Calculated properties

Compound; Space group; Case; Functional; Remark; Result
pentatungsten trisilicide (W₅Si₃); I4/mcm; -; r2SCAN + defect scattering theory; "not checked against measurements; spin-orbit coupling would change it"; "specific residual resistivity of excess W accommodated as W_Si antisites on 8h sites (dilute limit) 55.2 micro-ohm cm; ρ₀ per at.% excess Si (dilute, W vacancy at the 4b site) 126 micro-ohm cm"
a-In₂O₃; -; "O atom (bonded to 4 In; 3.12 Å from the defect) at an O vacancy (charge +2; the missing O was bonded to 3 In; nearest metals In at 2.4 Å, In at 2.6 Å, In at 2.8 Å, In at 3.8 Å and In at 3.9 Å)"; DFT-r2SCAN; "not checked against measurements; a learned potential made the glass; without the cell's charged background, about 0.2 eV higher per unit of positive charge; with the core hole its sign may differ"; "initial-state O 1s core-level binding energy shift relative to the O average in the defect-free film 0.00 eV; O 1s binding energy shift in the initial-state approximation, relative to the same atom without the defect 0.08 eV"
dissociation of [In(C₃H₃O₄)(H₂O)₅]²⁺ into [In(C₃H₂O₄)(H₂O)₄]⁺, H₂O and H⁺ in water; -; ligand, in any protonation state: malonate; LC-ωPBE-D3(BJ)/SMD//B3LYP-D4 with no outer waters and a literature proton hydration energy; "the same calculation in ωB97M-V/SMD missed its lab check; the method's mean absolute error on like measurements is 4.1 log units"; −log₁₀ Ka (T = 25 °C) -0.5
gas-phase dissociative ionization e⁻ + RhMeF → RhMe⁺ + F + 2 e⁻; -; -; ωB97M-V//ωB97X-D3(BJ); not checked against measurements; thermochemical threshold at 0 K 11.56 eV
silicon (Si); -; (Sb_{Si}–Siᵢ) defect complex, charge 0, spin 1/2, about Cs symmetry, nucleus: Si with 4 Si at 2.29 to 2.44 Å, part of the defect, 3.05 Å from the atom with the most spin; DFT-HSE06; -; "Voronoi spin population of the atom 0.059 electrons; s-projected spin magnetization within the atom's PAW sphere 0.001 electrons; p contribution to the site's PAW-sphere spin magnetisation 0.025 electrons"
gaseous IrO2Br2⁻; -; singlet, anion of: dibromodioxoiridium; ωB97X-D3(BJ); -; "Ir–O interatomic distance (central atom to ligand) 1.688 angstrom; Ir–Br interatomic distance (central atom to ligand) 2.512 angstrom; angle between two Ir–Br bonds 180 degrees; Br-Ir-O bond angle 90 degrees; angle between two Ir–O bonds 180 degrees"
OH adsorption complex on clean Mo(110); -; undissociated, 0.89 molecules/nm²; r2SCAN+rVV10; this method missed its lab check; electronic adsorption energy ΔE_ads, exothermic negative -4.50 eV
amorphous oxide with a metal composition of In:Ga:Zn = 4:2:3; -; "In atom (neighbours O at 2.05, 2.12, 2.14, 2.18 and 2.53 Å; nearest metal Zn at 3.13 Å; 2.11 Å from the defect) at an O vacancy (charge +1; the missing O was bonded to 1 In, 1 Ga and 1 Zn; nearest metals Ga at 1.7 Å, Zn at 1.9 Å, In at 2.1 Å, In at 3.2 Å and Ga at 3.3 Å)"; DFT-r2SCAN; "not checked against measurements; a learned potential made the glass; this method's Ga and In couplings were 30 to 70% too small in two measured radicals; the isotropic part lacks core polarization; this form is never the stable one in HSE06"; "isotropic hyperfine interaction with the indium-115 nucleus 36.5 MHz; A_min(¹¹⁵In) (hyperfine principal value of smallest magnitude) 22.5 MHz; middle eigenvalue of the In-115 hyperfine matrix (ordered by magnitude) 25.5 MHz; ¹¹⁵In HFCC (largest-magnitude principal component) 61.5 MHz"
amorphous Ga-Zn oxide (Ga:Zn = 1:5); -; "Zn atom (neighbours O at 1.96, 2.03, 2.04 and 2.07 Å; nearest metal Zn at 3.05 Å; 2.4 Å from the defect) at interstitial H (charge +1; as a hydroxyl; nearest metals Zn at 2.4 Å, Zn at 2.4 Å, Zn at 2.6 Å, Zn at 2.8 Å and Zn at 2.8 Å)"; LAK on r2SCAN geometries; "such values missed their lab check; a learned potential made the glass; includes a lasting rearrangement of the glass"; "⁶⁷Zn NMR quadrupolar coupling parameter C_Q 19.0 MHz; quadrupole asymmetry parameter η 0.68"
rutile cell of 8 TiO₂ formula units with 2 Ti replaced with Y and 1 O atom removed; -; energetically preferred among sampled configurations, (110) thin film coherent with MoO₂, C2 structure, axes a ≤ b of the rutile parent cell; DFT (LDA); "the same calculation in r2SCAN+rVV10 missed its lab check; the rutile cell is partly reconstructed; functionals give different space groups; for one orientation of the dopants; r2SCAN+rVV10 missed a lab check of how strain shifts anatase's soft mode; undoped rutile TiO2 comes out much too soft"; "soft phonon frequency for polarization along a 115 cm⁻¹; soft-mode wavenumber along b 115 cm⁻¹; soft-mode wavenumber along c 276 cm⁻¹; ratio of the soft-mode dielectric strength to the ionic permittivity along a 0.28; ratio of the soft-mode dielectric strength to the ionic permittivity along b 0.28; soft-mode share of the c-axis lattice permittivity 0.10"
short-circuited SrRuO₃/PbTiO₃/SrRuO₃ (001) capacitor with a tetragonal P4mm film and SrO-terminated electrodes; -; 17 cation planes thick, ending in TiO2, cubic perovskite SrRuO3 strained to fit the film, abrupt single-domain model, with Al in place of all the outermost cations at its top interface, polarized toward the top interface, reached by spontaneous reversal from the opposite polarity, at the interface that the polarization points away from; r2SCAN+rVV10; "not checked against measurements; the film reconstructed here"; "N_contacts/A for Ti(film)–Sr(electrode) 26.6 per nm²; length of the shortest contact between titanium in the film and strontium in the electrode 3.37 angstrom; mean contact distance between the film's titanium and the electrode's strontium atoms 3.37 angstrom"
Ir(C₂H₄) adsorbed on IrAl(110) exposing both Al and Ir atoms; -; -; rev-vdW-DF2; -; "sum of net atomic Bader charges over the adsorbate -0.45 e; ΔWF on adsorption, 1.02 nm² per adsorbate -0.57 eV; upper end of the adsorbate's harmonic vibrational spectrum 3088 cm⁻¹"